According to scalar-relativistic LDA, an isolated neutral W–Bi atom pair (zero of energy at infinitely separated atoms, lowest electronic state obtained) (remark: not checked against measurements) has an interaction energy (0.45 Å apart) of 8038.3 eV, an interaction energy (0.5 Å apart) of 5575.2 eV, an interaction energy (0.6 Å apart) of 2883.7 eV, an interaction energy (0.7 Å apart) of 1608.0 eV, an interaction energy (0.8 Å apart) of 937.3 eV and an interaction energy (0.9 Å apart) of 566.9 eV.
At the r2SCAN+rVV10 level, the reaction MoCl5 → MoCl4* + Cl* at a full inhibitor layer of acetic acid (bound by AcOH + OH* → C2H3O2* + H2O; 3.9 per nm²) on a-Ta2O5 with an OH site density of 4.7 sites/nm² (in-plane cell area 1.27 nm²) (remark: not checked against measurements; one patch of a glass that a learned potential made; the reference layer relaxed to a lower form; the slab has a lower form) shows a reaction energy (from the separated reactants to the adsorbed products) of -0.84 eV.
At the LAK on r2SCAN geometries level, an O atom (neighbours Ga at 1.93 Å (which has 4 O), Ga at 1.94 Å (4 O), Ga at 2.13 Å (4 O), Ga at 2.16 Å (4 O); 1.75 Å from the defect) at an O vacancy (charge +1; the missing O was bonded to 2 Ga and 2 Zn; nearest metals Ga at 2.0 Å, Ga at 2.1 Å, Zn at 2.5 Å, Zn at 2.7 Å and Ga at 3.1 Å) in amorphous GaZnO_x (Ga/Zn = 5/1) (remark: not checked against measurements; a learned potential made the glass; this form is never the stable one in HSE06) shows an isotropic ¹⁷O hyperfine coupling of -233 MHz, a principal ¹⁷O hyperfine value (smallest in size) of -224 MHz, a principal ¹⁷O hyperfine value (middle in size) of -224 MHz and a principal ¹⁷O hyperfine value (largest in size) of -252 MHz.
According to B2GP-PLYP-D3(BJ)//ωB97X-D3(BJ), the ionizing collision of an electron with a free ClCO molecule producing CO + Cl⁺ + 2e (remark: not checked against measurements) has a thermochemical threshold energy at 0 K of 13.20 eV.
At the optB88-vdW//rev-vdW-DF2 level, *SiH2CH3 → *CH3 + *SiH2 on the Si-terminated (111) facet of C54-TiSi2 (remark: not checked against measurements) shows a reaction energy (each species adsorbed separately) of 0.30 eV.
At the transition-state theory on rev-vdW-DF2//r2SCAN+rVV10 level, the reaction MoOF4 → MoF4* + O* at a full inhibitor layer of butanethiol (bound by BuSH → C4H9* + S* + ½ H2; 2.7 per nm²), less one molecule per cell, on clean tungsten (110) surface (lateral cell area 1.48 nm², under 10 Pa of gas) (remark: not checked against measurements; with estimated vibrations) shows a log10 of the rate constant of the reaction from the adsorbed state in s⁻¹ (400 °C) of 12.3.
At the harmonic transition-state theory on r2SCAN+rVV10//rev-vdW-DF2 level, the dissociation of adsorbed NH3 into adsorbed NH2 and H on N(CH3)2-precovered Mo(110) (2.7 N(CH3)2 per nm²) (slab cell with a surface area of 1.12 nm²) (remark: the same calculation in rev-vdW-DF2 missed its lab check on clean surfaces' barriers) shows a log10 of the forward rate constant in s⁻¹ (200 °C) of 7.9, a log10 of the forward rate constant in s⁻¹ (300 °C) of 8.7, a log10 of the forward rate constant in s⁻¹ (400 °C) of 9.2 and a log10 of the backward rate constant in s⁻¹ (300 °C, per site at unit coverages) of -2.0.
At the transition-state theory on rev-vdW-DF2//r2SCAN+rVV10 level, the reaction Hf(OtBu)4 → C16H35HfO4* + H* (by C-H scission; Hf(OtBu)4 = tetrakis(tert-butoxo)hafnium) at a full inhibitor layer of acetic acid (bound by AcOH → C2H3O2* + ½ H2; 6.7 per nm²), less one molecule per cell, on clean copper (111) surface (lateral cell area 1.48 nm², under 10 Pa of gas) (remark: not checked against measurements; assumes that the H is carried off; the inhibitors move aside, over an unknown barrier; with estimated vibrations) shows a log10 of the net rate per site in s⁻¹, ignoring competing reactions (150 °C) of -21.6, a log10 of the net rate per site in s⁻¹, ignoring competing reactions (250 °C) of -18.6 and a log10 of the net rate per site in s⁻¹, ignoring competing reactions (350 °C) of -16.4.
According to HSE06-D3(BJ)//r2SCAN+rVV10, the reaction SiH2Cl2(g) → SiHCl2* + H* (dissociative adsorption; SiHCl2 goes to the Si atom and H to the C atom) at an atom of a step's edge and the lower terrace's nearest (bare Si and bare C) on 4H-SiC(000-1) with bilayer-height steps and H termination away from the reaction site (in-plane supercell area 2.62 nm²) (remark: not checked against measurements) has an adsorption energy before reaction (negative if bound) of -0.61 eV and a reaction energy (from the separated reactants to the product) of -4.00 eV.
According to ωB97M-V//ωB97X-D3(BJ), gaseous MoH2Cl3 (name: trichlorodihydridomolybdenum) has a Mo 4d share of the extra electron's orbital in the relaxed anion of 70 %, a Cl 3p share of the extra electron's orbital in the relaxed anion of 24 % and a root-mean-square radius of the extra electron's orbital in the relaxed anion of 1.6 Å.
At the B2GP-PLYP-D3(BJ)//ωB97X-D3(BJ) level, the gas-phase ion-pair formation e⁻ + AlCl2(NH3) → AlCl2⁻ + NH3⁺ + e⁻ (remark: not checked against measurements) shows a thermochemical threshold energy at 0 K of 8.95 eV.
According to r2SCAN+rVV10//rev-vdW-DF2, the reaction Ti(CH3CH(CH3)O)3(NH)* + H* → Ti(CH3CH(CH3)O)2(NH)* + CH3CH(CH3)OH* on N/Ti-terminated TiN(100) (remark: this method puts whole depositions too far uphill) has a reaction energy (each species adsorbed separately) of 1.51 eV.